Computed values

W diffusion along the Σ13 (31-40)[0001] symmetric tilt grain boundary in hcp Ru / r²SCAN (remark: this method missed its lab check) / segregation energy from the energetically most favorable site in bulk ruthenium (negative if exothermic): -0.34 eV